DFT results

## zirconium–tin neutral-atom pair in isolation, lowest potential curve found, separated-atom asymptote set to zero
scalar-relativistic MP2 results
remark: not checked against measurements; less sure, as one determinant describes the pair poorly
interaction energy at a separation of 0.45 Å: 3925.8 eV
interaction energy at a separation of 1.8 Å: 8.409 eV

## a rearranged form of bare β-Si3N4(0001), after replacing 1.3 N per nm² by 3 Cl each, 1.50 nm² cell
r2SCAN+rVV10 results
remark: a rebuilt layer, which a real surface needn't reach
nbb,broken per simulation cell: 5